DFT results

Crystal	Space group	System	Functional	Remark	Result
Ni2Ga2Al	P-3m1	+1% biaxial strain in the (0001) plane	HSE06	-	volume per atom 13.8 Å³/atom
Ti3MoIn2	P4/mmm	-	PBEsol	without LO-TO splitting	maximum zone-center phonon frequency (no LO-TO splitting) 302 1/cm